4H-SiC, Li_C defect, 4H crystal, defect of charge -1, Li shifted off the k-type C site as in a vacancy-interstitial complex, carrier-phonon scattering omitted, orientation-averaged; r²SCAN + T-matrix and Boltzmann transport (remark: this method missed its lab check on dopants that give free carriers; the defect's scattering is probably a little low; rough, as it's largely extrapolated to long waves); κL at 300 K with 1 × 10²¹ defects/cm³: 82.9 W/m·K
α-Al2O3 (R-3c), Fe on Al's site, neutral, 5 unpaired electrons, 1e20 defects/cm³, averaged over directions; HSE06 (partly with r²SCAN force constants) + T-matrix and Boltzmann transport (remark: the same calculation in r2SCAN missed its lab check; leaves out scattering by the defect's spin or reorientation); lattice thermal conductivity at 300 K with a boundary scattering length of 20 nm: 11.8 W/m·K; lattice thermal conductivity at 300 K with a boundary scattering length of 100 nm: 19.1 W/m·K; lattice thermal conductivity at 300 K with a boundary scattering length of 1000 nm: 28.0 W/m·K
cubic C (Fd3̄m), B_C defect, [defect] = 1×10²⁰ cm⁻³, q = -1, ignoring scattering from mobile carriers; r²SCAN + T-matrix and Boltzmann transport (remark: this method missed its lab check on dopants that give free carriers); lattice thermal conductivity at 300 K with a boundary scattering length of 20 nm: 76.7 W/m·K; lattice thermal conductivity at 300 K with a boundary scattering length of 100 nm: 300 W/m·K; lattice thermal conductivity at 300 K with a boundary scattering length of 1000 nm: 1090 W/m·K
wurtzite AlN (P63mc), Sn on Al's site, charge +1, no free-carrier scattering, 1e20 defects/cm³, averaged over directions; PBEsol (partly with r²SCAN force constants) + T-matrix and Boltzmann transport (remark: the same calculation in r2SCAN missed its lab check on dopants that give free carriers; the defect's scattering is probably a little low); lattice thermal conductivity at 300 K with a boundary scattering length of 20 nm: 28.5 W/m·K; lattice thermal conductivity at 300 K with a boundary scattering length of 100 nm: 57.9 W/m·K; lattice thermal conductivity at 300 K with a boundary scattering length of 1000 nm: 87.9 W/m·K